Calculations on trigonal V₂URbO₈ (P-3m1) with r2SCAN+U shifted to the HSE06 gap yield a refractive index at 589 nm (across c) of 1.91 and a refractive index at 589 nm (along c) of 1.97.
With r2SCAN, we obtain for hexagonal SnPt₂Ca (P6₃/mmc) a unscreened plasma energy of free electrons of 5.64 eV, a least unscreened plasma energy over polarisations of 4.39 eV, a lowest plasmon of 12.60 eV, a plasmonic quality −ε1/ε2 at 633 nm of 0.43, a sunlight absorbed by an opaque piece of 36 % and a daylight through a 10 nm film of 35 %.
With r2SCAN, we obtain for LaZnGa (P63/mmc) a reflectance (450 nm) of 50 %, a reflectance (550 nm) of 48 %, a reflectance (633 nm) of 50 % and a reflectance (650 nm) of 51 %.
With HSE06, we obtain for monoclinic CuTb₂B₈O₁₆ (P2₁/c) (remark: 4f levels left out) a theoretical least direct gap of 4.70 eV.